First-principles data

a free-standing (001) film of 6 cation layers cut from polar orthorhombic (Pca21) HfO2, polar axis c, with 1 H2O taken up on each face per 26 Å² cell, faces named by its polarization as cut; LDA on r2SCAN+rVV10 geometries (remark: not checked against measurements); parent-crystal ΔE vs. bulk monoclinic (P21/c): 48.6 meV per cation
substrate-free Hf<sub>0.5</sub>Zr<sub>0.5</sub>O<sub>2</sub> film 8 cation layers thick, cut parallel to the (112) plane of the tetragonal P42/nmc crystal, indexed on a 3.6 × 3.6 × 5.2 Å cell, Hf and Zr in alternate planes, 2×1 cell, bare; r2SCAN on r2SCAN+rVV10 geometries (remark: not checked against measurements); parent-crystal ΔE vs. bulk monoclinic (P21/c): 114.1 meV per cation
freestanding (101)-oriented ZrO<sub>2</sub> thin film 12 cation layers thick, cut from the ferroelectric orthorhombic Pca2_1 phase, polar axis c, bare, faces named by its polarization as cut; r2SCAN+rVV10 (remark: not checked against measurements); parent-crystal ΔE vs. bulk monoclinic (P21/c): 34.8 meV per cation